Computed values

ScTe (P63/mmc), Cl substituting for Te (site 2 of 2), 1 in 16
functional: PBEsol+SOC
density of states within about 0.4 eV of the Fermi level: 0.707 states/eV per atom

GaPd$_2$SiSr (P4/nmm, tetragonal)
functional: rev-vdW-DF2
density of states within about 0.4 eV of the Fermi level: 0.552 states/eV per atom

GeInMg$_2$Sr (I4mm, tetragonal), (100) surface plane, 6.8 Å thick film
functional: DFT-HSE06
work function: 3.44 eV

H$_{16}$Mg$_7$Ti (Fm$\bar{3}$m, cubic), neutral point defect v$_{\mathrm{Mg}}$ (site 2 of 2), 24-atom supercell, elemental reference states
functional: BLYP
remark: doubtful: it includes the strain energy of another functional's geometry
formation energy: 1.71 eV

In3AlAs4 (P3m1), (11-20) surface, 8.4 Å film
functional: DFT (LDA)
remark: doubtful: it includes the strain energy of another functional's geometry
surface energy: 0.59 J/m²

As$_2$IrLa (R$\bar{3}$m, rhombohedral), neutral point defect v$_{\mathrm{Ir}}$, 32-site supercell
functional: DFT-HSE06
calculated gap between filled and empty levels: 0.000 eV

MgLaIrGe2 (I-4m2)
functional: DFT-PBEsol
remark: without LO-TO splitting
highest zone-center phonon: 311 cm⁻¹

Zr2Sn (P63/mmc)
functional: DFT-r2SCAN
remark: doubtful
density of states within about 0.2 eV of the Fermi level: 0.296 states/eV per atom

Au$_3$La$_2$Zn$_6$ (P31m, trigonal), neutral point defect Au$_{\mathrm{La}}$, 33-site supercell
functional: DFT-PBEsol
density of states within about 0.4 eV of the Fermi level: 0.495 states/eV per atom

Zr3SnSi (Cmmm)
functional: MACE-MPA-0 (machine-learned potential)
volume: 20.8 Å³ per atom

PdCo2Ge2 (P4/mbm), (100) surface, 6.8 Å film
functional: DFT (LDA)
density of states within about 0.2 eV of the Fermi level: 0.946 states/eV per atom
spin polarisation near the Fermi level: -40.37 %
largest spin moment on one atom: 1.261 μB

Sc5Rh6Ga (Immm), neutral Sc vacancy (site 2 of 3), 24-atom cell
functional: DFT-PBEsol
density of states within about 0.4 eV of the Fermi level: 0.337 states/eV per atom

CdInAsS (R3m), (11-20) surface, 12.7 Å film
functional: DFT-HSE06
calculated band gap: 1.66 eV

MgNi2Al (Fm-3m), neutral C interstitial, 32-atom cell, from the pure elements
functional: DFT-r2SCAN
formation energy: 2.20 eV

HfPd$_2$Si$_2$ (I4/mmm, tetragonal)
functional: DFT (LDA)
remark: doubtful: it includes the strain energy of another functional's geometry
formation energy: -0.76 eV per atom

CoInTi$_2$ (C2/m, monoclinic)
functional: DFT (LDA)
remark: doubtful: it includes the strain energy of another functional's geometry
formation energy: -0.31 eV per atom